- FeCl3 in Imm2: r2SCAN+U+rVV10 magnetic moment per atom 0.00 μB/atom
- Cs<sub>2</sub>TiCl<sub>4</sub> in Cmcm: HSE magnetic moment per atom 0.00 μB/atom
- Rb<sub>2</sub>HgNiCl<sub>6</sub> in P-3m1: r2SCAN+rVV10 magnetic moment per atom 0.00 μB/atom
- Al3CrO6 in C2/m: r2SCAN+U magnetic moment per atom 0.00 μB/atom
- ThRhGe in Pnma: r²SCAN magnetic moment per atom 0.00 μB/atom
- Li3Cr5Te8 in P-3m1: GGA-PBE magnetic moment per atom 1.06 μB/atom
- Li<sub>2</sub>Ca<sub>2</sub>(CO<sub>3</sub>)<sub>3</sub> in Cm: GGA-PBE magnetic moment per atom 0.00 μB/atom
- Fe<sub>2</sub>V<sub>2</sub>O<sub>5</sub>F<sub>3</sub> in Amm2: r2SCAN+U magnetic moment per atom 0.00 μB/atom
- RbFePdF6 in F-43m: HSE magnetic moment per atom 0.33 μB/atom
- alpha-palladium(II) chloride: optB86b-vdW magnetic moment per atom 0.00 μB/atom
- K2PdI2Br4 in Cm: r²SCAN magnetic moment per atom 0.00 μB/atom
- Ho<sub>2</sub>Cr<sub>2</sub>C<sub>3</sub> in C2/m: GGA-PBE (remark: 4f moments left out) magnetic moment per atom 0.00 μB/atom
- CuZnAs in P4/nmm: GGA-PBE magnetic moment per atom 0.00 μB/atom
- NaLuTe<sub>2</sub> in P-3m1: r2SCAN+rVV10 magnetic moment per atom 0.00 μB/atom
- LiNiWCl<sub>6</sub> in P222<sub>1</sub>: r2SCAN+U+rVV10 magnetic moment per atom 0.56 μB/atom
- YMg<sub>2</sub>Si in Cmcm: GGA-PBE magnetic moment per atom 0.00 μB/atom
- TlBaAsO<sub>4</sub> in P2<sub>1</sub>2<sub>1</sub>2<sub>1</sub>: HSEsol magnetic moment per atom 0.00 μB/atom
- CoZnGa3 in R-3m: r²SCAN magnetic moment per atom 0.18 μB/atom
- Tl<sub>2</sub>NiF<sub>4</sub> in I4/mmm: r2SCAN+U magnetic moment per atom 0.00 μB/atom
- Li<sub>3</sub>Pd in Pm-3n: r²SCAN magnetic moment per atom 0.00 μB/atom
- elpasolite Cs<sub>2</sub>NaYBr<sub>6</sub> in Fm-3m: r²SCAN magnetic moment per atom 0.00 μB/atom
- Li<sub>4</sub>Cu<sub>4</sub>O<sub>5</sub> in I4mm: r²SCAN (remark: the magnetic order is undecided) magnetic moment per atom 0.15 μB/atom
- Li<sub>2</sub>ScNiAl<sub>2</sub> in Cmcm: GGA-PBE magnetic moment per atom 0.00 μB/atom
- CoOs<sub>2</sub>Be<sub>3</sub> in P6<sub>3</sub>/mmc: GGA-PBE magnetic moment per atom 0.00 μB/atom